{"compound": "ordered ZnS0.5Se0.5", "space_group": "#8", "method": "PBEsol", "bulk modulus K [GPa]": 72}
{"compound": "ordered Al0.5In0.5N", "space_group": "#166", "system": "uniaxial ε_[0001] = +2.25%, ε⊥ = 0", "method": "LDA", "strain energy [meV per atom]": 7.505, "stress along the uniaxial loading direction (positive for tension) [GPa]": 10.68}
{"compound": "ordered Hg0.5Zn0.5S", "space_group": "#186", "method": "Stillinger-Weber (force field)", "bulk modulus K [GPa]": 87}
{"compound": "LaLuAl2O6", "space_group": "R32", "system": "+2.4% biaxial strain in the (0001) plane", "method": "rSCAN", "electron effective mass [mₑ]": 1.81}